First-principles data

crystal & space group & case & method & remark & result \\
\hline
MoCoGa & F-43m & substitutional Mn impurity at the Co site (Mn$_{Co}$), 1 in 8 & LDA & doubtful & substitutional energy 1.04 eV \\
Ba$_2$In$_2$O$_5$ & C2/c & substitutional Pb impurity at the In site (Pb$_{In}$), 1 in 8 & r2SCAN+rVV10 & - & substitutional energy 1.97 eV \\
LaCu$_3$O$_4$ & Pm-3n & substitutional Zn impurity at the Cu site (Zn$_{Cu}$), 1 in 12 & r2SCAN+rVV10 & - & N(E) within ~0.4 eV of E$_F$ 0.375 states/eV per atom \\
Hf2CrSi2 & P4/mbm & W substituting for Cr, 1 in 6 & N12 & - & N(E) within ~0.4 eV of E$_F$ 0.512 states/eV per atom \\
YbCuAs2 & P4/nmm & - & r2SCAN & doubtful & N(E) within ~0.2 eV of E$_F$ 1.047 states/eV per atom \\
Rh$_2$Ni$_3$ & - & thin (0001)-oriented layer, about 10 Å thick ({111} on the underlying cubic axes), with Pt for the outermost Ni & HSE06 & - & vacuum work function 5.77 eV \\
ScPd2Ga & P63/mmc & (10-10) surface, 7.4 Å film & r2SCAN & - & surface energy per unit area 1.74 J/m² \\
SrIr$_4$In$_6$ & I-42m & (001) slab, 5.0 Å film & r2SCAN & - & vacuum work function 4.35 eV \\
Mg$_6$PtAg$_2$ & P-3m1 & (10-11) slab, 3.7 Å film & PBEsol & - & surface energy per unit area 0.96 J/m² \\
Zn$_2$TiO$_4$ & Imma & neutral Ti vacancy (V$_{Ti}$), 28-atom cell & PBEsol & doubtful: the moment doesn't fit the electron count, so bands are partly filled on this k-mesh & net spin magnetisation per cell 3.538 μB; largest local spin magnetic moment μ$_{spin}$ 0.461 μB \\
Bi$_5$SbTe$_2$S$_7$ & Cm & - & MACE-MPA-0+D3(BJ) (machine-learned potential) & - & mean atomic volume 27.5 Å³/atom \\
D03 Fe$_3$Ga & - & substitutional Sn impurity at the Ga site (Sn$_{Ga}$), 12.5% Sn & r2SCAN & - & a 5.825 angstrom; mean distance between the dopant and its 8 nearest neighbours 2.601 angstrom; volumetric strain based on volume per atom 1.593 % \\
Mn$_4$CuAl$_5$ & P4/mmm & (110) slab, 5.8 Å film & HSE06 & - & calculated energy band gap 0.00 eV \\
Sn$_2$Ge$_7$Si$_7$ & Pm & substitutional As impurity at the Sn site (As$_{Sn}$) (next to 3 Ge and 1 Si), 1 in 4 & r2SCAN & - & substitutional energy 0.12 eV \\
Ca$_3$N & P6$_3$/mcm & - & r2SCAN & - & a 6.596 angstrom; c lattice constant 6.268 angstrom \\
Fe$_2$Co$_2$Ni & I4mm & (110) slab, 5.2 Å film & PBEsol & - & net magnetic moment μ 1.93 μ_B/atom \\
Nb$_4$GeC$_2$Sb & P-6m2 & (11-20) slab, 6.5 Å film & r2SCAN+SOC & doubtful: it includes the strain energy of another functional's geometry & surface energy per unit area 2.07 J/m² \\
Cu4Zn2Si2S6TeSe & Pm & - & r2SCAN & - & harmonic mean of the directional hole effective masses 0.455 m₀ \\
YZr$_2$Cu$_9$ & R-3m & - & PBEsol & doubtful: the average over energy may be far from the value at the Fermi level itself, and can even change the other way & N(E) within ~0.4 eV of E$_F$ 0.712 states/eV per atom \\
CuAuSn & I4/mmm & (100) slab, 6.1 Å film & r2SCAN+SOC & - & surface energy per unit area 0.88 J/m² \\
IrIn$_2$O$_6$ & P4$_2$/mnm & - & PBEsol & doubtful & lowest optical phonon frequency at Γ (imaginary shown as negative) 54.96 cm⁻¹ \\
ErAuCu$_4$ & F-43m & - & r2SCAN & - & N(E) within ~0.4 eV of E$_F$ 1.130 states/eV per atom; near-E$_F$ spin polarization -56.57 %; largest local spin magnetic moment μ$_{spin}$ 2.786 μB \\
MoZn$_3$ & P6$_3$/mmc & (0001) slab, 11.1 Å film & SG4 & - & vacuum work function 4.41 eV \\
Sn$_2$Ge$_2$S$_3$Se$_5$ & Pm & free-standing 2D crystal, 2 layers & MVS & - & calculated energy band gap 1.09 eV \\